Simulation summary

Calculations on Ag4S6SnZr [P3] with r2SCAN yield a volume of 21.6 Å³ per atom. With rev-vdW-DF2, we obtain for Br2CY2 [R-3m] a volume of 23.6 Å³ per atom. With r2SCAN, we obtain for Nb6O24Sc5Zn [P1] a volume of 11.7 Å³ per atom. With r2SCAN, we obtain for BaP3Pd3Sr [Immm] a volume of 19.9 Å³ per atom.